First-principles data

## double perovskite Ba2YBiO6 in Fm-3m
DFT (r2SCAN) results
modulus of elasticity in shear: 76 GPa
Young's modulus of elasticity: 190 GPa

## Al$_2$Si$_2$O$_7$ in C2/c, #15
DFT (r2SCAN) results
modulus of elasticity in shear: 88 GPa
Young's modulus of elasticity: 220 GPa